Simulation summary

[RPBE//rev-vdW-DF2] the reaction H2O2* → 2 OH* on Ir(111) precovered with 7.8 CO per nm², 1.03 nm² cell (remark: the layer rearranges into a higher form than its reference, and a lower one may exist; the reactant is unbound in this method, so this means little): E_a from the adsorbed reactant = 0.19 eV
[DFT-HSE06] interstitial H near the interface of amorphous ZrO2 on amorphous Al2O3, 0.3 Å into the amorphous Al2O3 from interface 2, bonded to 1 O at charge +1, bonded to 2 Zr at charge -1 (remark: one site in one model; this method missed its lab check): (+1/-1) charge transition level above the VBM of amorphous ZrO2 = 3.56 eV, E_C − E_t (+1/-1, a-ZrO2) = 1.50 eV, (+1/-1) charge transition level above the VBM of amorphous Al2O3 = 3.18 eV, E_C − E_t (+1/-1, a-Al2O3) = 2.26 eV
[DFT-r2SCAN] titanium disilicide (Cmcm, orthorhombic), freestanding [100]-oriented nanowire, 1.47 nm in diameter,, 42 atoms per unit cell, composition Ti14Si28, T = 300 K, transport along the wire axis (remark: not checked against measurements; magnetic here, unlike the bulk, perhaps spuriously; functionals differ widely on its moments; its moments gain little, and may vanish with more k-points): ballistic conductance = 6.19 G₀, ballistic conductance normalised to cross-sectional area = 0.284 ×10¹⁵ S/m², ballistic conductance per unit area relative to bulk = 0.784, σ/σ_bulk in the constant relaxation time approximation with τ = τ_bulk = 0.323, G↑/(G↑ + G↓) in the ballistic limit (↑ = majority spin) = 54 %
[PBEsol ΔSCF on r2SCAN+rVV10 geometries] hydroxylated monoclinic HfO2(-111), with 2.3 terminal OH and 2.3 bridging OH per nm², N atom (in C12H30N4W; bonded to 2 C and W, and to Hf of the surface; N-C 1.47 Å, N-W 2.14 Å, N-surface Hf 2.43 Å) of reacted W(NtBu)2(NMe2)2 (turned into C12H31N4OW (with OH from the slab, on Hf and O)), coverage 0.57 per nm² (remark: its lab check passed, but had no case like this; other products may be lower): BE(N 1s) relative to E_vac of the surface prior to adsorption (single-line experimental calibration) = 403.52 eV
[DFT-HSE06] ordered In0.25Al0.75P (P-43m, cubic), Ti_In defect, ordered alloy: Ti–P nearest-neighbour bond length for charge +1 = 2.39 Å, titanium displacement from the lattice site in the +1 charge state = 0.02 Å, Ti–P nearest-neighbour bond length for charge 0 = 2.45 Å, titanium displacement from the lattice site in the 0 charge state = 0.01 Å, Ti–P nearest-neighbour bond length for charge -1 = 2.49 Å, titanium displacement from the lattice site in the -1 charge state = 0.01 Å
[DFT-PBEsol] a CuInP2S6-type monolayer of CuBiP2S6, uniform polarization reversal at fixed lattice (remark: not checked against measurements): ferroelectric switching barrier = 162.61 meV per 10-atom cell
[DFT (LDA)] antipolar Pbca phase of ZrO2 with 12.5% Ce substitution on the cation sublattice, epitaxially strained to the (001) plane of the polar phase at +2% biaxial strain, in its own lowest-energy orientation, single Zr28Ce4O64 SQS (remark: not checked against measurements): energy difference from the polar Pca2_1 film, E − E_film(Pca2_1) = -11.1 meV per formula unit
[r2SCAN+rVV10] α-cristobalite SiO2(101) surface with 4.9 single silanol groups per nm², C atom (in C5H14OSbSiTe; bonded to 3 H and Si; one of 3 alike) of the adsorbed product of the step O-Sb(OEt)2* + Te(SiMe3)2 → O-Sb(OEt)(Te(SiMe3))* + SiMe3(OEt) (earlier: Sb(OEt)3 binds at O-H and loses OEt as EtOH), surface concentration Γ = 0.61 nm⁻² (remark: the product may have lower forms): r(C-H) = 1.09 Å, r(C-Si) = 1.86 Å, perpendicular height above the outermost heavy atom of the adsorbate-free substrate = 3.1 Å
[DFT-PBEsol] clean (0001) face of α-phase Al2O3, band of the Hf-Cl stretch of Cl bonded to Hf (mixed with the motion of the slab's own bonds; 2 modes per cell) at the reacting site before the step HfCl3* → HfCl2* + Cl* (earlier: HfCl4 dissociates at its bond to Cl), 1.4 nm² per periodic cell (remark: not checked against measurements; other bonds also changed, which the equation doesn't show; less sure, as it couples to atoms that were held; rough, from few k-points): infrared intensity per cell, sum of the two in-plane polarizations = 69 km/mol
[HISS] interstitial O near the interface of SiO2 on 4H-SiC(1-100), 0.0 Å into the 4H-SiC from interface 2, bonded to 2 Si at charge +1, bonded to 2 Si at charge -2 (remark: one site in one model; one charge is only metastable; the defect moves or rebonds away from this site; the same calculation in HSE06 missed its lab check): +1/0 trap level above the valence band edge of 4H-SiC = -0.02 eV
[PBE0-D3(BJ)/SMD//B3LYP-D4] aqueous cleavage of the In-O bond of In(OH)2(H2O)-OZn(OH)(H2O)2 (a cluster model of an oxide of In, Ga, Zn or Sn, such as IGZO or ITO) by oxalic acid, extra explicit waters: 3, etchant: 1 M, path: new group binds to the metal first (remark: this method missed its lab check; includes the metal's uptake of water; the metal may hold too few waters; forms with a further bridge, which can be much lower, were left out): G(TS2) − ΣG(isolated reactants) for the In–O bond-forming step at 25 °C = -75.6 kJ mol⁻¹, ΔG(TS3, In–O cleavage + H transfer) vs. separated reactants at 25 °C = -60.1 kJ mol⁻¹
[RPBE on r2SCAN geometries] molybdenum phosphide (P-6m2, hexagonal), Ni diffusion by exchange with a vacancy, P-site substitutional–vacancy pair, vacancy also on the P site (remark: the same calculation in r2SCAN missed its lab check; an upper bound): Q at fixed vacancy concentration = 1.72 eV
[DFT-HSE06] tetragonal SrTiO3 (I4/mcm), Co on Ti's site, charge -1, spin 2, about C1 symmetry, nucleus: Co with 6 O at 1.85 to 2.03 Å, part of the defect and with the most spin (remark: transition-metal guests' couplings missed their lab check; the ground state is unsure; some of the distortion may be the host's own; the orbital term is left out, and may be large): smallest-magnitude principal value of the ⁵⁹Co hyperfine tensor = -66.7 MHz, principal component of A(⁵⁹Co) with intermediate magnitude = -205 MHz, ⁵⁹Co A-tensor principal component (largest in magnitude) = -206 MHz, core-polarization contribution to the isotropic hyperfine coupling of ⁵⁹Co = -207 MHz
[collision-limit rate theory on r2SCAN-D4//ωB97X-D3(BJ)] gas-phase ligand-exchange reaction TaHI4 + BH3 → TaH2I3 + BH2I (remark: not checked against measurements; no saddle was found, and the real rate may be far lower; the pair may be trapped as a complex): upper bound on log10(k_∞/cm³ molecule⁻¹ s⁻¹) at 100 °C = -16.2, upper bound on log10(k_∞/cm³ molecule⁻¹ s⁻¹) at 200 °C = -14.5, upper bound on log10(k_∞/cm³ molecule⁻¹ s⁻¹) at 300 °C = -13.3, upper bound on log10(k_∞/cm³ molecule⁻¹ s⁻¹) at 400 °C = -12.4
[rev-vdW-DF2] clean wurtzite ZnO(10-10), ordered monolayer of the thiol C6HF5S (R-SH → RS* + H*, R = pentafluorophenyl, H* on a surface anion), grafting density 3.98 molecules/nm², 2 per simulation cell: average number of bonds between adsorbate and surface, N_b = 1.5 per molecule, average distance from the adsorbate's S to the surface Zn atoms it is bonded to = 2.37 Å
[DFT-HSE06] extra germanium atom in an interstitial position near the boundary between HfO2/SiO2 and the (001) face of Si0.75Ge0.25 strained to match silicon, 0.3 Å into the Si0.75Ge0.25 from interface 4, the lower (001) face of Si0.75Ge0.25 against SiO2, bonded to 3 Ge + 2 Si at charge +2, bonded to 1 Ge + 1 H + 1 Si at charge -1 (remark: one site in one model; one charge is only metastable; the defect moves or rebonds away from this site; this method missed its lab check; includes rebonding): defect level above the Si0.75Ge0.25 VBM for a change of charge from +1 to 0 with atoms frozen in the initial-state geometry = 0.62 eV, E_relax after vertical transition (+1 → 0) = 1.04 eV, configuration coordinate displacement ΔQ for the +1/0 transition = 11.6 amu^½ Å
[DFT-r2SCAN] aluminum nitride, B_Al–Mg_Al center, charge -1, atom: N with 1 B at 1.59 Å, 2 Al at 1.89 to 1.90 Å and 1 Mg at 2.07 Å, 1.6 Å from the defect: net Bader charge on N in the ground state = -2.32 e, change in N Bader charge relative to the perfect crystal = 0.08 e
[rev-vdW-DF2//r2SCAN+rVV10] adsorbate-free MgO(100), reaction NH3 → NH2* + H* (dissociative adsorption), in-plane supercell area 1.41 nm² (remark: r2SCAN+rVV10 missed its lab check on barriers; the products lie above the transition state; the saddle covers only part of the step; the saddle may be that of another motion): energy barrier measured from the start of the path = 0.00 eV, ΔE‡ measured from the infinitely separated reactants = -0.22 eV
[PBEsol on HSE06 geometries] hexagonal lanthanum oxide (P-3m1, trigonal), Al_La–Al_La center, charge +1, spin 1/2, about C1 symmetry, nucleus: La with 7 O at 2.35 to 2.81 Å, 2.81 Å from the atom with the most spin, mean of 2 alike: spin density integrated over the atom's Voronoi cell = -0.005 electrons
[BEEF-vdW on rev-vdW-DF2 geometries] rutile TiO2, clean (110) surface, ordered monolayer of the carboxylic acid C7H5F9O2 (R-COOH → RCOO* + H*, R = 1H,1H,2H,2H-perfluorohexyl, H* on a surface anion) (remark: not checked against measurements; sensitive to the slab's thickness; a small difference, which magnifies errors; at one density or more, protons moved, so the layer isn't quite the equation's product): reaction energy per additional molecule as coverage goes from 2.61 to 3.49 nm⁻² (negative if favourable) = -1.1 eV
[BEEF-vdW on rev-vdW-DF2 geometries] bare (110) surface of RuAl, ordered monolayer of the thiol C2H6S (R-SH → RS* + ½ H2, R = ethyl), grafting density 3.19 molecules/nm², 2 per simulation cell (remark: not checked against measurements; r2SCAN+rVV10's magnetism here may be an artefact): grafting energy per molecule from the vapour onto the ungrafted surface (favourable when negative) = -1.78 eV, substrate workfunction (WF) before SAM deposition = 4.91 eV
[ωB97X-D3(BJ)] the gas-phase protolysis Ru(CH3)Cp(CO)2 + HBr → RuCpBr(CO)2 + CH4: length of the reacting Ru–C bond in the first reactant = 2.12 Å, MBO of the reacting Ru–C bond in reactant 1 = 0.94, Hirshfeld partial charge on the Ru atom of the first reactant = 0.33 e, reacting H-Br bond distance in reactant 2 = 1.42 Å, MBO of the reacting H–Br bond in reactant 2 = 0.99
[HSE06 on r2SCAN geometries] In2O3 (cubic, Ia-3) with 4.17% I occupancy of the O sublattice (1.9×10²¹ cm⁻³), periodic charge-neutral doping, pristine r2SCAN lattice constants, SOC not included (remark: not checked against measurements): computed centroid of the lowest in-gap impurity band above the VBM = 0.19 eV, computed low-energy edge of the first impurity band in the forbidden gap, referenced to the valence band edge = 0.01 eV, computed E_top − E_VBM of the lowest in-gap impurity band = 0.40 eV, filling of the lowest impurity band in the gap = 100 %, I contribution to the lowest impurity band within the band gap = 20 %, I neighbor projection of the lowest in-gap impurity band = 4 %
[BEEF-vdW on rev-vdW-DF2 geometries] Si(111), with one OH on each top Si atom, ordered monolayer of the silanetriol C12H28O3Si (O-H* + R-Si(OH)3 → O-Si(OH)2R* + H2O, R = dodecyl) (remark: not checked against measurements; the silanes aren't cross-linked; a small difference, which magnifies errors): reaction energy per additional molecule as coverage goes from 3.13 to 3.91 nm⁻² (negative if favourable) = -0.4 eV